Computed values

| compound | space group | case | functional | remark | ¹³C Fermi contact term a [MHz] | dipolar ¹³C hyperfine coupling constant T (A∥ = a_iso + 2T) [MHz] | net unpaired spin inside the atomic Voronoi polyhedron [electrons] | s-projected spin magnetization within the atom's PAW sphere [electrons] | p-orbital spin population in the atom's PAW sphere [electrons] |
|---|---|---|---|---|---|---|---|---|---|
| C | Fd-3m | Al on C's site next to B on C's site, charge +1, spin 1/2, about Cs symmetry, nucleus: C with 4 C at 1.53 to 1.55 Å, 2.37 Å from the atom with the most spin | HSE06 | probably depends on the cell's size | 10.7 | 4.75 | 0.032 | 0.002 | 0.024 |
| 4H-CSi | - | N substituting for C paired with Cl substituting for C, 4H polytype, charge -1, spin 1/2, on the hexagonal site of C and the hexagonal site of C, about C1 symmetry, nucleus: C with 4 Si at 1.84 to 1.90 Å, 1.84 Å from the atom with the most spin | HSE06 | - | 28.9 | 1.92 | 0.032 | 0.004 | 0.004 |